Simulation summary

SrCa3O4 (No. 221); r²SCAN; formation energy -3.11 eV/atom
MgTi3O6 (No. 148); r2SCAN+U; formation energy -3.12 eV/atom
orthorhombic hydrogen chloride; r2SCAN+rVV10; formation energy -0.63 eV/atom
rock salt scandium monobismuthide; r²SCAN; formation energy -0.84 eV/atom
V9O22 (No. 2); r2SCAN+U; formation energy -2.28 eV/atom
sodium tetrathioarsenate (No. 217); r2SCAN+rVV10; formation energy -0.93 eV/atom
Ca3SbP (No. 221); r²SCAN; formation energy -1.17 eV/atom
ScGeSe3 (No. 148); HSE06+D3; formation energy -1.12 eV/atom
rhombohedral perovskite PrNiO3; r²SCAN; formation energy -2.43 eV/atom
orthorhombic MgGeN2 (Pna21); r²SCAN; formation energy -0.73 eV/atom
CrZr2S4 (No. 12); r²SCAN; formation energy -1.58 eV/atom
Sb(AsF6)(OH)Cl3 (No. 62); r2SCAN+rVV10; formation energy -1.73 eV/atom
CaRu2GeN (Cmcm); r²SCAN; formation energy -0.55 eV/atom
LiTl2GaF6 (No. 225); r²SCAN; formation energy -2.61 eV/atom
InAsO3 (No. 62); r²SCAN; formation energy -1.51 eV/atom
MgZn4Te5 (P3m1); r2SCAN+rVV10; formation energy -0.61 eV/atom
pyrochlore yttrium iridate, spin-unpolarized; r²SCAN; formation energy -2.30 eV/atom
MgHgSn2P4 (No. 82); r²SCAN; formation energy -0.21 eV/atom
Nb3P2 (Pnma); r²SCAN; formation energy -0.98 eV/atom
Nb3SeS3 (P21/m); r²SCAN; formation energy -1.24 eV/atom
benitoite-type BaSi4O9; r2SCAN+rVV10; formation energy -3.15 eV/atom
Cs2Li2SiO4 (No. 2); r²SCAN; formation energy -2.37 eV/atom
In2Bi (P63/mmc); r²SCAN; formation energy 0.03 eV/atom
ZrSi2O6 (No. 15); HSE06; formation energy -3.12 eV/atom